Crystal & Space group & System & Functional & Result \\
\hline
KBaCu intermetallic & P$\bar{3}$m1 & spin-orbit: if heavy & isotropic Eliashberg theory in r2SCAN & r2SCAN superconducting transition temperature from isotropic Eliashberg theory including any spin-orbit correction 0.0 K \\
V$_6$CoGa intermetallic & Pm$\bar{3}$ & spin-orbit: if heavy & isotropic Eliashberg theory in r2SCAN & r2SCAN superconducting transition temperature from isotropic Eliashberg theory including any spin-orbit correction 20.6 K \\
ordered Rb$_{1.5}$K$_{0.5}$BaCu & P3m1 & spin-orbit: if heavy & isotropic Eliashberg theory in r2SCAN & r2SCAN superconducting transition temperature from isotropic Eliashberg theory including any spin-orbit correction 0.0 K \\
LaSi$_2$ (lanthanum disilicide) & P6/mmm & spin-orbit: if heavy & isotropic Eliashberg theory in r2SCAN & r2SCAN superconducting transition temperature from isotropic Eliashberg theory including any spin-orbit correction 12.7 K \\
indium tungsten nitride InWN$_2$ & P$\bar{6}$m2 & spin-orbit: if heavy & Eliashberg theory (on r2SCAN's linear response, with PBEsol's spin-orbit correction) & r2SCAN superconducting transition temperature from isotropic Eliashberg theory including any spin-orbit correction 0.0 K; anisotropic Eliashberg T$_c$ (r2SCAN, with any spin-orbit correction) 0.0 K; r2SCAN e-ph coupling parameter λ (incl. SOC correction, if any) 0.27; r2SCAN logarithmically averaged phonon energy ħω_log, with the spin-orbit coupling correction if any 31.4 meV; Sommerfeld coefficient γ (r2SCAN, SOC-corrected where applicable) 2.09 mJ/(mol K²); λ⟨ω²⟩ (r2SCAN, with any SOC correction) 603 meV² \\
TaMoNiBe3 & R3m & spin-orbit: if heavy & Eliashberg theory (on r2SCAN's linear response, with PBEsol's spin-orbit correction) & r2SCAN superconducting transition temperature from isotropic Eliashberg theory including any spin-orbit correction 0.1 K; anisotropic Eliashberg T$_c$ (r2SCAN, with any spin-orbit correction) 0.2 K; λ$_e$-ph 0.35; ω$_{log}$ 23.6 meV; Sommerfeld coefficient γ (r2SCAN, SOC-corrected where applicable) 10.70 mJ/(mol K²); r2SCAN London penetration depth λ$_L$ in the clean limit, including any SOC correction 65 nm \\
NiCu$_3$ intermetallic & Pm$\bar{3}$m & - & isotropic Eliashberg theory in r2SCAN & r2SCAN superconducting transition temperature from isotropic Eliashberg theory including any spin-orbit correction 0.0 K \\